DFT results

Task: estimate the hybrid DFT (HSE06) result for a Si DB backed by three N atoms near the interface of Si₃N₄ with the polar faces of GaN (1.0 Å into the amorphous Si3N4 from interface 2, the N face, (000-1), of GaN against Si3N4, total charge 0, reaction: Si• + H2S → Si-SH + H) (remark: one path at one site in one model; the bonds that change differ from those named; the end was held apart, and is no minimum; the path dips below its end; not checked against measurements).
Answer: E_FS − E(DB⁰) − E(H₂S, gas) 1.61 eV